We ran HSE06 on LiMg$_{2}$NTe in P4/mmm, no. 123 and found that its computed E$_{g}$^dir is 1.95 eV and its computed E$_{g}$ (with SOC) is 1.80 eV. We ran HSE06 on MgCa₂SiTe in P4/nmm and found that its computed E$_{g}$^dir is 0.45 eV, its D$_{calc}$ is 3.19 g/cc and its E$_{hull}$ (compound itself excluded from the hull) is 54 meV per atom. We ran HSE06 on MoTeSe in P63mc and found that its computed E$_{g}$^dir is 1.66 eV. We ran HSE06 on ZnGaAlSiN$_{4}$ in I$\bar{4}$, no. 82 and found that its computed E$_{g}$^dir is 4.56 eV, its D$_{calc}$ is 4.84 g/cc and its E$_{hull}$ (compound itself excluded from the hull) is 12 meV per atom. We ran HSE06 on LuTiTaO6 in P21/c and found that its computed E$_{g}$^dir is 5.33 eV, its D$_{calc}$ is 8.00 g/cc and its E$_{hull}$ (compound itself excluded from the hull) is 5 meV per atom. When Ba$_{4}$Al$_{6}$O$_{13}$ in I$\bar{4}$3m, no. 217 is calculated with r2SCAN, the computed E$_{g}$^dir is 3.61 eV. When Mn$_{5}$Sc$_{2}$S$_{8}$ in I4/mmm, no. 139 is calculated with HSE06, the computed E$_{g}$^dir is 0.94 eV. When Al4As2S3 in C2 is calculated with r2SCAN, the computed E$_{g}$^dir is 2.35 eV. When Bi$_{2}$GeSe$_{4}$ in R$\bar{3}$m, no. 166 is calculated with r2SCAN+D4, the computed E$_{g}$^dir is 0.73 eV. We ran HSE06 on NF$_{3}$·HF in P$\bar{1}$, no. 2 and found that its computed E$_{g}$^dir is 8.87 eV. We ran HSE06 on ZnIn$_{4}$ON$_{4}$ in R3m, no. 160 and found that its computed E$_{g}$^dir is 0.49 eV. We ran HSE06 on GaSiPSe in R3m and found that its computed E$_{g}$^dir is 2.55 eV.